## a single Ag adatom on Re(0001)
RPBE results
remark: the same calculation in r2SCAN+rVV10 missed its lab check on barriers
hopping diffusion barrier in the easiest direction: 0.090 eV

## the reaction CoCp2(g) + 20/3 O3(g) → Co(s) + 10 CO2(g) + 5 H2(g)
r2SCAN+rVV10//rev-vdW-DF2 results
remark: this method missed its lab check, putting depositions too far uphill
electronic reaction energy: -52.26 eV
reaction free energy with each gas at 1 bar (200 °C): -57.05 eV
reaction free energy with each gas at 1 bar (300 °C): -57.94 eV
reaction free energy with each gas at 1 bar (400 °C): -58.84 eV

## α-quartz GeO2 (space group P3121), interstitial Mg
HSE06 results
remark: a lower state may be missing; the host's gap may be too narrow; this method missed its lab check
transition level below conduction band (+2/0): 1.53 eV

## adsorbed CH₃NCH₂ on the Si-terminated (101̄2) surface of TaSi₂ at a preadsorbed Si coverage of 11.8 atoms nm⁻², supercell area of 1.53 nm²
rev-vdW-DF2 results
shortest bond from adsorbate C to surface Si: 1.92 Å
shortest bond from adsorbate N to surface Si: 1.72 Å
longest C-H bond length within the adsorbate: 1.11 Å
C-N bond length within the adsorbate: 1.46 Å